Calculated properties

With RPBE on rescaled rev-vdW-DF2 geometries, we obtain for Ru(10-15) (stepped surface) with Ga on one top-plane Ru site (remark: the same calculation in rev-vdW-DF2 missed its lab check on pure metals) a substitutional incorporation energy (Ga source: gaseous GaH3 minus 3/2 H2, Ru sink: crystalline Ru) of -2.93 eV and an energy change on moving the impurity to this site from an equivalent site 3.9 Å below the surface of -1.67 eV. With RPBE on rescaled rev-vdW-DF2 geometries, we obtain for Ga in place of one Al atom 2.7 Å below the Al-terminated γ-TiAl(110) surface (indices of the four-atom cell) (remark: the same calculation in rev-vdW-DF2 missed its lab check on pure metals) a substitutional incorporation energy (Ga source: gaseous GaH3 minus 3/2 H2, Al sink: crystalline Al) of -1.23 eV and an energy change on moving the impurity to this site from an equivalent site 5.5 Å below the surface of 0.02 eV. Calculations on the O_Ni defect 1.6 Å beneath the Ni/Si-terminated (010) surface of NiSi (O relaxes to an off-site position, axes chosen so that b < a < c) with r²SCAN+rVV10 on rescaled rev-vdW-DF2 geometries (remark: the same calculation in rev-vdW-DF2 missed its lab check on pure metals) yield a reaction energy for replacing one Ni with O, consuming H2O(g) and forming H2(g) and ferromagnetic Ni(s) of 0.12 eV and an energy change on moving the impurity to this site from an equivalent site 5.0 Å below the surface of -2.23 eV. With r²SCAN+rVV10 on rescaled rev-vdW-DF2 geometries, we obtain for Pt in place of one Al atom 1.1 Å below the Al-terminated Al3Ta(110) surface (remark: the same calculation in rev-vdW-DF2 missed its lab check on pure metals) a substitution energy of Pt for Al relative to bulk Pt and bulk Al of -0.60 eV and an energy change on moving the impurity to this site from an equivalent site 4.0 Å below the surface of -0.71 eV. Calculations on a substitutional Sn atom in the top layer of Mo(110) with BEEF-vdW on rescaled rev-vdW-DF2 geometries (remark: the same calculation in rev-vdW-DF2 missed its lab check on pure metals) yield a substitution energy referenced to solid α-Sn and solid Mo of -1.58 eV and an energy change on moving the impurity to this site from an equivalent site 4.4 Å below the surface of -2.27 eV. With BEEF-vdW on rescaled rev-vdW-DF2 geometries, we obtain for P substituting for one Ti atom 2.8 Å beneath the Si/Ti-terminated (131) surface of C54 TiSi2 (axis convention a < b < c, P relaxes away from the substitutional site) (remark: the same calculation in rev-vdW-DF2 missed its lab check on pure metals; metastable, as a structure with a displaced host atom lies lower) a substitutional incorporation energy (P source: gaseous PH3 minus 3/2 H2, Ti sink: crystalline Ti) of 3.37 eV and an energy change on moving the impurity to this site from an equivalent site 4.6 Å below the surface of -0.24 eV. With RPBE on rescaled rev-vdW-DF2 geometries, we obtain for Al in place of one Rh atom 2.3 Å below the Al/Rh-terminated RhAl(110) surface (remark: the same calculation in rev-vdW-DF2 missed its lab check on pure metals) a substitution energy of Al for Rh relative to bulk Al and bulk Rh of 1.86 eV. Calculations on amorphous Ta4N with one Ta atom replaced by Ti (averaged over the different sites) with PBEsol on r²SCAN geometries (remark: not checked against measurements; a learned potential made the glass) yield a substitutional defect formation energy (bulk Ti and bulk Ta reservoirs) of -0.58 eV. With RPBE on rescaled rev-vdW-DF2 geometries, we obtain for the Al-terminated Al3Ti(110) slab with Si substituted at one Al site 4.0 Å below the surface (remark: the same calculation in rev-vdW-DF2 missed its lab check on pure metals) a substitution energy of Si for Al relative to bulk Si and bulk Al of -0.27 eV. With PBEsol on r²SCAN geometries, we obtain for amorphous W36Si14N50 with one W atom replaced by Rh (averaged over the different sites) (remark: not checked against measurements; a learned potential made the glass; the glass settled further at some sites) a substitutional defect formation energy (bulk Rh and bulk W reservoirs) of -0.02 eV. With BEEF-vdW on rescaled rev-vdW-DF2 geometries, we obtain for Cu in place of one Al atom 4.2 Å below the Al/Ni-terminated NiAl(110) surface (remark: the same calculation in rev-vdW-DF2 missed its lab check on pure metals) a substitution energy of Cu for Al relative to bulk Cu and bulk Al of 1.09 eV. With RPBE on rescaled rev-vdW-DF2 geometries, we obtain for substitutional Ru at the Ir site 0.6 Å below the Si-terminated IrSi(011) surface (indices refer to a cell with b < a < c) (remark: the same calculation in rev-vdW-DF2 missed its lab check on pure metals) a substitution energy of Ru for Ir relative to bulk Ru and bulk Ir of 0.57 eV and an energy change on moving the impurity to this site from an equivalent site 3.5 Å below the surface of 0.20 eV.